[optB86b-vdW] spinel MnFe2O4 in Fd-3m: shear modulus of a randomly oriented polycrystal = 48.9 GPa, polycrystalline Young's modulus E = 133 GPa, Poisson coefficient ν in the isotropic approximation = 0.362, elastic constant C11 = 204 GPa, elastic constant C12 = 139 GPa, elastic constant C13 = 139 GPa